Simulation summary

## orthorhombic ordered Ta0.5Nb0.5O2F in No. 51, (2+2) SL
PBEsol results
mean separation ⟨d⟩ between niobium and its 6 closest neighbors: 1.961 Å